At the DFT (PBEsol) level, the (0001) surface of hcp Sc (P63/mmc) (12.7 Å slab) shows a mean nearest-neighbor separation of 3.124 Å, a separation of the film's two opposite outermost atomic planes of 10.06 Å and a minimum distance between any two atoms of 3.108 Å. According to DFT (PBEsol), the (11-20) surface of AlNbN2 (P-3m1) (4.3 Å slab) has a density of states N(E) averaged over approximately E_F ± 0.2 eV of 0.415 states/eV per atom. At the DFT (PBEsol) level, an As_i^{0} center in Ga5InAs6 (Pmm2) (supercell size: 24 atoms) shows a max. displacement of host atoms of 1.325 Å. At the PBE+D3(BJ) level, VBiP2Br2 (Pm) (remark: doubtful) shows a density of states N(E) averaged over approximately E_F ± 0.2 eV of 0.327 states/eV per atom and a degree of spin polarisation around E_F of 59.99 %. According to DFT (PBEsol), the (110) surface of zinc-blende BP (16.1 Å slab) has an E_vac − E_CBM of 5.19 eV. At the DFT (PBEsol) level, a 2D form of WS2 (biaxially strained in-plane by +0.5%) shows an E_vac − E_VBM of 5.75 eV. At the DFT (PBEsol) level, a Bi_Sb^{0} center in a sheet of Bi4Sb2Te9 (30-atom simulation cell, with respect to the elemental phases) shows an energy of formation of -0.25 eV. According to DFT (PBEsol), Co2PdS4 (Fd-3m) has a density of states N(E) averaged over approximately E_F ± 0.4 eV of 0.522 states/eV per atom.